| Compound | Space group | Case | Functional | Remark | Result |
|---|---|---|---|---|---|
| cubic Mg-In compound MgIn$_3$ | Pm$\bar{3}$m | - | r2SCAN | - | density of states within about 0.2 eV of the Fermi level 0.356 states/eV per atom; mean Fermi velocity 13.55 10⁵ m/s |
| rhombohedral hafnium zirconium nitride Hf$_2$Zr$_2$N$_3$ | R3m | +1.6% biaxial strain in the (0001) plane | PBE | - | density of states within about 0.2 eV of the Fermi level 0.654 states/eV per atom; energy relative to the unstrained cell 8.443 meV/atom; mean in-plane stress, positive in tension 6.022 GPa |
| FeCoNi2B2 | Fmm2 | - | PBE | - | density of states within about 0.2 eV of the Fermi level 0.917 states/eV per atom; spin polarisation near the Fermi level -38.87 %; largest spin moment on one atom 2.057 μB |
| hexagonal SbSe$_4$V | P$\bar{6}$m2 | +1% uniaxial strain along [11-20] | LDA | - | density of states within about 0.2 eV of the Fermi level 0.518 states/eV per atom; spin polarisation near the Fermi level -30.17 %; largest spin moment on one atom 0.983 μB |
| cubic vanadium ruthenium silicide VRuSi | F$\bar{4}$3m | on the lattice of VNiSi | LDA | - | density of states within about 0.2 eV of the Fermi level 1.302 states/eV per atom; mean Fermi velocity 2.653 10⁵ m/s |
| LuRh2InBi | I4mm | - | PBEsol | - | density of states within about 0.2 eV of the Fermi level 0.439 states/eV per atom |
| W2TaN3 | P-6m2 | - | PBEsol | - | density of states within about 0.2 eV of the Fermi level 0.463 states/eV per atom |
| D022 zirconium trialuminide | - | - | PBEsol | - | density of states within about 0.2 eV of the Fermi level 0.341 states/eV per atom; Drude plasma energy (mean over directions) 4.578 eV; Drude plasma energy (along c) 4.376 eV; resistivity times mean free path, ρλ (mean over directions) 15.66 10⁻¹⁶ Ω m²; resistivity times mean free path, ρλ (in the basal plane) 15.43 10⁻¹⁶ Ω m²; resistivity times mean free path, ρλ (along c) 16.14 10⁻¹⁶ Ω m² |
| monoclinic hafnium titanium niobium nitride HfTiNb$_2$N$_4$ | P2/m | +0.75% biaxial strain in the (001) plane | LDA | - | density of states within about 0.2 eV of the Fermi level 0.398 states/eV per atom |
| tetragonal GeNi$_2$Si | P4/mmm | - | WC | - | density of states within about 0.2 eV of the Fermi level 0.566 states/eV per atom; mean Fermi velocity 4.882 10⁵ m/s |
| ScAu2 | I4/mmm | - | rSCAN | - | density of states within about 0.2 eV of the Fermi level 0.327 states/eV per atom; mean Fermi velocity 6.123 10⁵ m/s |
| cubic perovskite CaO$_3$V | - | - | PBE | - | density of states within about 0.2 eV of the Fermi level 0.323 states/eV per atom; spin polarisation near the Fermi level 13.87 % |
| L12 Au$_3$Pd | Pm$\bar{3}$m | +3% uniaxial strain along [001], other dimensions held | WC | doubtful | density of states within about 0.2 eV of the Fermi level 0.326 states/eV per atom |
| CuS2 | Pnnm | - | PBEsol | - | density of states within about 0.2 eV of the Fermi level 0.437 states/eV per atom |
| rhombohedral Ga$_2$STe | R$\bar{3}$m | - | r2SCAN | - | density of states within about 0.2 eV of the Fermi level 0.425 states/eV per atom; mean Fermi velocity 8.510 10⁵ m/s |
| trigonal lead silicide PbSi$_5$ | P3m1 | +2.4% uniaxial strain along [0001] | LDA | - | density of states within about 0.2 eV of the Fermi level 0.190 states/eV per atom |